According to the study of adsorption in HSE06 (starting from r²SCAN's structures), a Ni6MnO8(011) slab in Cmmm (slab: large) has an adsorption energy of OH by HSE06 of 0.82 eV.
According to the study of adsorption in HSE06 (starting from r²SCAN's structures), the (210) surface of SmNi2Zn9 in I41/amd has an adsorption energy of OH by HSE06 of -1.40 eV, an adsorption energy of Cl by HSE06 of -2.19 eV and an adsorption energy of Cl less that of OH by HSE06 of -0.798 eV.
At the the study of adsorption in HSE06 (starting from r²SCAN's structures) level, the (110) surface of thortveitite-type Mg2As2O7 in C2/m shows an adsorption energy of OH by HSE06 of 2.31 eV.
According to the study of adsorption in HSE06 (starting from r²SCAN's structures), a La2Ni2Cd(010) slab in Cmmm has an adsorption energy of OH by HSE06 of -1.62 eV, an adsorption energy of Cl by HSE06 of -2.60 eV and an adsorption energy of Cl less that of OH by HSE06 of -0.979 eV.
At the the study of adsorption in HSE06 (starting from r²SCAN's structures) level, a ZrTi2S(130) slab in Cmcm shows an adsorption energy of OH by HSE06 of -2.43 eV, an adsorption energy of Cl by HSE06 of -2.83 eV and an adsorption energy of Cl less that of OH by HSE06 of -0.402 eV.
At the the study of adsorption in HSE06 (starting from r²SCAN's structures) level, a La2FeGaO6(001) slab in P21/c (slab: large) shows an adsorption energy of OH by HSE06 of 0.436 eV.
At the the study of adsorption in HSE06 (starting from r²SCAN's structures) level, a Co3Ni5(012) slab in P2/m shows an adsorption energy of OH by HSE06 of -0.77 eV, an adsorption energy of Cl by HSE06 of -1.68 eV and an adsorption energy of Cl less that of OH by HSE06 of -0.915 eV.
At the the study of adsorption in HSE06 (starting from r²SCAN's structures) level, the (100) surface of Pb2Te3O8 in Cmcm shows an adsorption energy of OH by HSE06 of 2.39 eV.
At the the study of adsorption in HSE06 (starting from r²SCAN's structures) level, the (001) surface of Ti3ReRh2 in P4/mmm shows an adsorption energy of OH by HSE06 of -1.90 eV, an adsorption energy of Cl by HSE06 of -2.54 eV and an adsorption energy of Cl less that of OH by HSE06 of -0.649 eV.
At the the study of adsorption in HSE06 (starting from r²SCAN's structures) level, a TiSnO3(110) slab in I4/m shows an adsorption energy of OH by HSE06 of 1.16 eV.
According to the study of adsorption in HSE06 (starting from r²SCAN's structures), the (100) surface of orthorhombic Y2W3O12 in Pbcn has an adsorption energy of OH by HSE06 of 2.24 eV.
At the the study of adsorption in HSE06 (starting from r²SCAN's structures) level, a ZnTiNb2O8(010) slab in C2/c (slab: large) shows an adsorption energy of OH by HSE06 of 2.00 eV.
At the the study of adsorption in HSE06 (starting from r²SCAN's structures) level, a Cu2MgO4(001) slab in I41/amd shows an adsorption energy of OH by HSE06 of 1.88 eV.
According to the study of adsorption in HSE06 (starting from r²SCAN's structures), an AgBO2(010) slab in Cc has an adsorption energy of OH by HSE06 of 1.78 eV.
At the the study of adsorption in HSE06 (starting from r²SCAN's structures) level, an AlGeO3(10-10) slab in P-31m (slab: large) shows an adsorption energy of OH by HSE06 of 1.58 eV.
At the the study of adsorption in HSE06 (starting from r²SCAN's structures) level, the (100) face of Pr2NbO4(AsO4) in I-4m2 shows an adsorption energy of OH by HSE06 of 2.27 eV.
According to the study of adsorption in HSE06 (starting from r²SCAN's structures), the (110) surface of In2Si2O7 in C2/m has an adsorption energy of OH by HSE06 of 2.21 eV.
At the the study of adsorption in HSE06 (starting from r²SCAN's structures) level, a Ni5Cu3(0001) slab in R-3m shows an adsorption energy of OH by HSE06 of -0.68 eV, an adsorption energy of Cl by HSE06 of -1.59 eV and an adsorption energy of Cl less that of OH by HSE06 of -0.908 eV.
At the the study of adsorption in HSE06 (starting from r²SCAN's structures) level, a Co3MnO8(10-10) slab in P63mc shows an adsorption energy of OH by HSE06 of 1.42 eV.
According to the study of adsorption in HSE06 (starting from r²SCAN's structures), a La2Ti2O7(110) slab in Cmc21 has an adsorption energy of OH by HSE06 of 1.915 eV.
According to the study of adsorption in HSE06 (starting from r²SCAN's structures), a G-La2Si2O7(10-2) slab has an adsorption energy of OH by HSE06 of 2.28 eV.
At the the study of adsorption in HSE06 (starting from r²SCAN's structures) level, the (001) surface of Ti3Re2Cu in P4/mmm shows an adsorption energy of OH by HSE06 of -1.62 eV, an adsorption energy of Cl by HSE06 of -2.26 eV and an adsorption energy of Cl less that of OH by HSE06 of -0.646 eV.
At the the study of adsorption in HSE06 (starting from r²SCAN's structures) level, an ilmenite-type ZnGeO3(0001) slab shows an adsorption energy of OH by HSE06 of 2.48 eV.
At the the study of adsorption in HSE06 (starting from r²SCAN's structures) level, an ilmenite-type ZnSnO3(0001) slab (slab: large) shows an adsorption energy of OH by HSE06 of 2.43 eV.
According to the study of adsorption in HSE06 (starting from r²SCAN's structures), a Ba3Ga4O9(100) slab in P-1 has an adsorption energy of OH by HSE06 of 1.24 eV.
According to the study of adsorption in HSE06 (starting from r²SCAN's structures), the (001) surface of Dy2Mo3O12 in P-421m (slab: large) has an adsorption energy of OH by HSE06 of 2.27 eV.
According to the study of adsorption in HSE06 (starting from r²SCAN's structures), a K2Ti4O9(100) slab in C2/m (remark: at this coverage) has an adsorption energy of OH by HSE06 of 2.76 eV.
According to the study of adsorption in HSE06 (starting from r²SCAN's structures), a La2Zr2O7 pyrochlore(110) slab has an adsorption energy of OH by HSE06 of -0.64 eV.
At the the study of adsorption in HSE06 (starting from r²SCAN's structures) level, the (001) surface of TiNi6Sb in P4/mmm shows an adsorption energy of OH by HSE06 of -0.64 eV, an adsorption energy of Cl by HSE06 of -2.11 eV and an adsorption energy of Cl less that of OH by HSE06 of -1.47 eV.
According to the study of adsorption in HSE06 (starting from r²SCAN's structures), a wolframite-type ScTaO4(11-1) slab has an adsorption energy of OH by HSE06 of 1.87 eV.
At the the study of adsorption in HSE06 (starting from r²SCAN's structures) level, the (001) surface of ZnSiO3 in Pbca shows an adsorption energy of OH by HSE06 of 2.38 eV.
At the the study of adsorption in HSE06 (starting from r²SCAN's structures) level, an Y5Ru2O12(11-2) slab in C2/m shows an adsorption energy of OH by HSE06 of 0.78 eV.